Computed values

ωB97M-V/SMD//B3LYP-D4 gives the first intermediate in the aqueous cleavage of the Si-N bond of Si(NH2)3-NHBH2 (a cluster model of SiBN) by HF2⁻ (3 further explicit waters, etchant at 1 mol/L, associative path; at this point: adduct) a Wiberg bond order between the central Si and the leaving N of 0.65, an IAO net charge q(Si) of the central atom of 1.79 e, an IAO charge on the leaving N of -0.94 e and a new-bond Si–F Wiberg index of 0.48.
ωB97M-V/SMD//B3LYP-D4 predicts that the first intermediate in the aqueous cleavage of the Si-N bond of Si(OH)3-NHSiH3 (a cluster model of silicon nitride) by NH2OH (by its O) (3 further explicit waters, etchant at 1 mol/L, associative path; at this point: adduct) has a Wiberg bond order between the central Si and the leaving N of 0.39, an IAO net charge q(Si) of the central atom of 1.81 e and an IAO charge on the leaving N of -0.93 e.
ωB97M-V/SMD//B3LYP-D4 gives the second reaction intermediate (IM2) in the aqueous-phase Si–N scission of the SiCN model cluster Si(CH3)2(NH2)-NHSiH3 by HF (3 further explicit waters, etchant at 1 mol/L, associative path; at this point: adduct) a Wiberg bond order between the central Si and the leaving N of 0.47, an IAO net charge q(Si) of the central atom of 1.64 e, an IAO charge on the leaving N of -0.97 e and a new-bond Si–F Wiberg index of 0.57.
ωB97M-V/SMD//B3LYP-D4 predicts that the second intermediate in the aqueous cleavage of the Si-N bond of Si(NH2)2F-NHSiH3 (a cluster model of silicon nitride) by water (helped by ethylenediamine) (3 further explicit waters, etchant at 1 mol/L, associative path; at this point: adduct) has a Wiberg bond order between the central Si and the leaving N of 0.70, an IAO net charge q(Si) of the central atom of 1.77 e, an IAO charge on the leaving N of -1.18 e and a new-bond Si–O Wiberg index of 0.54.
ωB97M-V/SMD//B3LYP-D4 gives the first intermediate in the aqueous cleavage of the Si-N bond of Si(NH2)3-NHSi(NH2)3 (a cluster model of silicon nitride) by water (3 further explicit waters, in pure water, associative path; at this point: adduct) a Wiberg bond order between the central Si and the leaving N of 0.73, an IAO net charge q(Si) of the central atom of 1.72 e, an IAO charge on the leaving N of -1.19 e and a new-bond Si–O Wiberg index of 0.62.
ωB97M-V/SMD//B3LYP-D4 predicts that the second transition state in the aqueous cleavage of the Si-N bond of Si(NH2)F2-NHSiH3 (a cluster model of silicon nitride) by HF with H3O⁺ (3 further explicit waters, etchant at 1 mol/L, its parts already together, associative path; at this point: 3 H transfers) has a Wiberg bond order between the central Si and the leaving N of 0.78, an IAO net charge q(Si) of the central atom of 1.93 e and an IAO charge on the leaving N of -1.18 e.